According to PBEsol, Hf2CS [R3m] has a mean atomic volume of 14.5 Å^3/atom.